* InScGa2O6 in R3, Ge-on-Sc substitution (GeSc), sublattice concentration 1/4: AM05 (remark: doubtful: it includes the strain energy of another functional's geometry) substitution energy 6.19 eV
* 1T-HfS2 in P-3m1, sheet, 2 layers: PBE ionization energy 6.55 eV